First-principles data

| formula | symmetry | system | functional | electron affinity χ [eV] |
|---|---|---|---|---|
| LiNbO3-type lithium tantalate | - | (11-20) surface, 10.4 Å thick film | DFT-LDA | 3.67 |
| Li2NbBiO6 | R-3 | (11-20) surface, 5.2 Å thick film | DFT (PBEsol) | 5.57 |
| rutile germanium dioxide | P4_2/mnm | (100) surface, 6.6 Å thick film | DFT (PBEsol) | 6.07 |
| GaBAs2 | R3m | (11-20) surface, 7.4 Å thick film | DFT (PBEsol) | 4.44 |